DFT results

GGA-PBEsol run on GaSb finished: Vickers hardness (empirical estimate) = 4.507 GPa, longitudinal speed of sound in a polycrystal = 4.074 km/s, transverse speed of sound in a polycrystal = 2.336 km/s, elastic Debye temperature = 251.3 K [experiment: microindentation hardness = 4.48 GPa, longitudinal speed of sound = 4.3 km/s, transverse speed of sound = 2.52 km/s, Debye temperature = 265 K]